DFT results

crystal, space group, case, theory, result
AlInPSb, "Pmm2, No. 25", constrained to the InGaPSb lattice, PET-OMAD-S (machine-learned potential), shear modulus (Hill average) 25.76 GPa; Young's modulus (Hill average) 67.45 GPa; Poisson's ratio (Hill average) 0.309; longitudinal speed of sound in a polycrystal 4.518 km/s; transverse speed of sound in a polycrystal 2.376 km/s; elastic Debye temperature 264.4 K
Cu2MgO4Zn, "Pmmm, No. 47", -, MACE-MPA-0 (machine-learned potential), shear modulus (Hill average) 47.92 GPa; Young's modulus (Hill average) 131.5 GPa; Poisson's ratio (Hill average) 0.372; longitudinal speed of sound in a polycrystal 6.267 km/s; transverse speed of sound in a polycrystal 2.828 km/s; elastic Debye temperature 444.8 K
AlGaN3Sc, "Imm2, No. 44", -, PET-OMat-S+D3(BJ) (machine-learned potential), shear modulus (Hill average) 137.7 GPa; Young's modulus (Hill average) 345.2 GPa; Poisson's ratio (Hill average) 0.253; longitudinal speed of sound in a polycrystal 8.937 km/s; transverse speed of sound in a polycrystal 5.137 km/s; elastic Debye temperature 795.4 K
NiPt2Si4Ti, "Pm, No. 6", -, PET-OMat-S (machine-learned potential), shear modulus (Hill average) 51.00 GPa; Young's modulus (Hill average) 137.5 GPa